Simulation summary

PET-MAD-S 1.6 (machine-learned potential) predicts that B<sub>3</sub>N<sub>2</sub>P (space group Imm2, orthorhombic) has a VRH shear modulus G of 232.6 GPa, a polycrystalline Young's modulus (Hill) of 535.6 GPa, a Poisson's ratio (Voigt–Reuss–Hill average) of 0.151, a Vickers hardness (empirical model) of 35.13 GPa, a polycrystalline longitudinal elastic wave velocity v<sub>l</sub> of 13.14 km s⁻¹ and a polycrystalline transverse sound velocity of 8.425 km s⁻¹.